DFT results

## MoS2 (space group P63/mmc), 2H polytype, in tension along [10-10], other stresses relaxed
rev-vdW-DF2 results
remark: the same calculation in r2SCAN+rVV10 missed its lab check
ideal tensile strength σ$_{ideal}$ at the first Cauchy stress maximum: 25.4 GPa